With PBEsol, we obtain for cubic RbGeBr3 (space group Pm-3m) a density of 4.126 g/cm³, a mean distance to the nearest neighbour of 2.940 Å, a lattice constant a of 5.430 Å and a mean distance from the Ge site to its 6 nearest neighbours of 2.715 Å.
Measurements on unstrained FeCl2 (CdCl2 type, R-3m) find an ordered moment of 4.5 μB (for Fe, extrapolated to 0 K). Calculations on FeCl2 (space group R-3m) (+1.5% biaxial strain in the (0001) plane) with r2SCAN yield a density of states within about 0.2 eV of the Fermi level of 0.759 states/eV per atom, a mean Fermi velocity of 1.560 10⁵ m/s, a spin polarisation near the Fermi level of -100 % and a largest spin moment on one atom of 3.615 μB.
Calculations on MoSTe (space group R3m, rhombohedral) with r2SCAN yield an energy of formation of -0.59 eV per atom.
Calculations on Al2NP (space group P3m1, trigonal) with PET-OMAD-S (machine-learned potential) yield a volume of 15.0 Å³ per atom.
With PBE, we obtain for VSi2C2Sn (space group P3m1) a density of states within about 0.2 eV of the Fermi level of 0.453 states/eV per atom and a largest spin moment on one atom of 1.196 μB.
Calculations on CuBiBr4 (space group Cmmm, orthorhombic) with PBE (remark: doubtful) yield a hole mass (harmonic mean over directions) of 1.305 m_e.
Calculations on Cr2Nb4C3 (space group P-3m1, trigonal) (in the unit cell of Ta2Nb4C3) with PBEsol yield a net moment of 0.00 μB per atom.
With LDA, we obtain for HfNbSe4 (space group P2/m) a density of states within about 0.2 eV of the Fermi level of 0.431 states/eV per atom.
With PBE, we obtain for barium hexafluorostannate (BaSnF6) (space group R-3, rhombohedral) (remark: doubtful) a hole mass (harmonic mean over directions) of 4.098 m_e.
With vdW-DF-cx, we obtain for Sr2ZrSnO6 (space group P4/mmm, tetragonal) (remark: doubtful: it includes the strain energy of another functional's geometry) an energy of formation of -2.97 eV per atom.
With r2SCAN+D3(BJ), we obtain for ordered In0.75Ga0.25Se (space group Pm, monoclinic) an energy of formation of -0.65 eV per atom.
With r2SCAN+D3(BJ), we obtain for PbCdSSe (space group R3m, rhombohedral) (external pressure of 2 GPa) a mean electron mass of 0.22 electron masses.